| crystal | space group | case | functional | remark | result |
|---|---|---|---|---|---|
| HBr/Si(111)-(2×2) (adatoms plus rest atoms) at 7.8 HBr nm⁻², from the clean surface | - | removal of one surface atom as SiBr2(g), 1.53 nm² surface cell | RPBE//r2SCAN+rVV10 | not checked against measurements; a rebuilt layer, which a real surface needn't reach; an upper bound | lowest removal energy found among the sites, with any ligands supplied by the surface -0.03 eV |
| fluorine-terminated m-HfO2(001) with a bridging F density of 7.6 nm⁻² | - | P atom (bonded to 3 H, and to Hf of the surface) of intact adsorbed PH3, surface coverage 0.95 nm⁻² | PBEsol ΔSCF on r2SCAN+rVV10 geometries | its lab check passed, but had no case like this; one of several forms of this termination; the surface is metastable, as it has a lower form | P 2p3/2 binding energy (referenced to the vacuum level of the adsorbate-free surface, calibrated to one measured line) 137.07 eV |
| bare tetragonal SrTiO3(001), TiO2-ended | - | recoil ejection of O from the surface, kick along the outward normal to the O atom, which has 2 O-Sr and 2 O-Ti bonds to the surface and is outermost, 1.21 nm² cell at 0 K | RPBE on r2SCAN geometries | not checked against measurements | energy to remove a neutral O atom to infinity without relaxation 8.08 eV |
| Cl/Rh(100) with 10.5 Cl atoms nm⁻² adsorbed on the originally clean surface | - | removal of one surface atom as Rh(g), 1.15 nm² surface cell | RPBE//r2SCAN+rVV10 | not checked against measurements; an upper bound; r2SCAN+rVV10's magnetism here may be an artefact | lowest removal energy found among the sites, with any ligands supplied by the surface 4.92 eV |
| hexagonal lanthanum sesquioxide | P-3m1, no. 164 | F_O–Zr_La pair, charge -1, spin 1/2, on the O site with 6 La at a mean 2.73 Å, about C1 symmetry, nucleus: O with 4 La at 2.31 to 2.38 Å, 2.38 Å from the atom with the most spin | r2SCAN on HSE06 geometries | the cell is far too small for this state; in a test radical the isotropic part was over 25% off the all-electron value | isotropic part of the ¹⁷O hyperfine tensor -3.94 MHz; ¹⁷O dipolar hyperfine coupling T (A∥ = a_iso + 2T) -3.68 MHz |
| zinc-blende GaP | F-43m | Mg on Ga's site next to a vacancy of P, charge +2 | DFT (r2SCAN) | such values missed their lab check, which had only other elements; one k-point can split like atoms by about 0.3 eV | P 2p core-electron binding energy shift ΔCEBE referenced to defect-free bulk (initial-state model, mean of 3 atoms at a distance of 3.0 Å from the defect centre) -0.08 eV; Ga 2p core-electron binding energy shift ΔCEBE referenced to defect-free bulk (initial-state model, mean of 3 atoms at a distance of 3.6 Å from the defect centre) 1.31 eV; P 2p core-electron binding energy shift ΔCEBE referenced to defect-free bulk (initial-state model, mean of 4 atoms at a distance of 4.1 Å from the defect centre) 0.74 eV; Ga 2p core-electron binding energy shift ΔCEBE referenced to defect-free bulk (initial-state model, mean of 3 atoms at a distance of 4.7 Å from the defect centre) 0.31 eV; P 2p core-electron binding energy shift ΔCEBE referenced to defect-free bulk (initial-state model, mean of 3 atoms at a distance of 5.0 Å from the defect centre) 0.78 eV |
| Al(CH3O)Cl* on Al-terminated D0₂₃ (tI16) ZrAl3(110) | - | - | optB88-vdW//rev-vdW-DF2 | the same calculation in rev-vdW-DF2 missed its lab check | energy of formation from Al(s), CH4(g), H2O(g), HCl(g) and H2(g) -2.72 eV |
| RP-phase Sr4Ti3O10 | - | (001) film clamped to the lattice of LaNiO3, space group Cmce, the ideal Ruddlesden-Popper cell's axes a ≤ b | DFT (LDA) | the same calculation in PBEsol on the r2SCAN+rVV10 structure missed its lab check; the Ruddlesden-Popper cell can't hold tilts that may lower it | high-frequency dielectric constant along a 5.83; high-frequency dielectric constant along b 5.83; high-frequency relative permittivity parallel to the c axis 5.47 |
| ScAl | Pm-3m | Au on Al's site | optB86b-vdW on r2SCAN geometries | not checked against measurements | solution energy of Au relative to bulk Au and bulk Al -0.42 eV |
| α-aluminum(III) oxide | - | As_Al, N↑ − N↓ equivalent to 1 μB at q = +1 and 0 μB at q = 0 | hybrid DFT (HSE06) | one charge is never the lowest (negative U); such values missed their lab check | emission FWHM at 0 K for electron capture in charge state +1 0.86 eV; emission linewidth at 0 K for hole capture by the 0 charge state 0.74 eV |
| HBr adsorbed on 4H-SiC(000-1) with monolayer H termination of the top C atoms | - | molecular adsorption, coverage 1.02 nm⁻² | r2SCAN+rVV10 | - | distortion energy of the surface on adsorption 0.01 eV; molecular deformation energy on adsorption 0.00 eV; interaction energy (E_int) of the distorted fragments, adsorbate and surface -0.19 eV; Ec^nl contribution to E_ads -0.11 eV; ΔZPE_ads 0.02 eV; highest adsorbate harmonic frequency 2561 cm⁻¹ |
| CH3CH(ads) → CH3C(ads) + H(ads) on Ti5Si3(0001) with mixed Si/Ti termination | - | - | optB88-vdW//rev-vdW-DF2 | not checked against measurements; the program warned about an electronic state | ΔE_rxn (species adsorbed separately) -1.06 eV |